Calculated properties

Calculations on ordered K0.2Na0.8Cl (I4/mmm) with hybrid DFT (HSE06) yield a calculated lowest direct bandgap of 6.41 eV.
Calculations on L21 CoFe2Ga with DFT (r2SCAN) yield a ΔH_f of -0.1 eV atom⁻¹.
Calculations on CdNa2Se2 (I-42d) with the learned potential PET-MAD, at its own relaxed structure and not DFT's yield an equilibrium volume V_0 from a machine-learned potential of 26.00 Å3/atom, a MLIP formation energy of -1.068 eV atom⁻¹ and a ΔE above competing phases (ML potential) of 30 meV/atom.
Calculations on EuGa2 (P63/mmc) with DFT (r2SCAN) yield a calculated density of 7.25 g/cm3, an energy above the convex hull of competing phases of -30 meV/atom, an E_coh per atom of 3.25 eV atom⁻¹ and a density of states at the Fermi level of 0.17 per eV per atom.
With DFT (r2SCAN), we obtain for Co4Si7Ti4 (I4/mmm) a ΔH_f of -0.7 eV atom⁻¹.
With r²SCAN+U, we obtain for CrF4GaRb (Cm) a ΔH_f of -2.4 eV atom⁻¹.
Experimentally, CaI2 (P-3m1) has a band gap of 6.0 eV. With DFT (PBE), we obtain for calcium iodide (P-3m1) a calculated band gap of 3.9 eV.
With hybrid DFT (HSE06), we obtain for barium hexafluorohafnate (P2_12_12) a calculated band gap of 7.0 eV.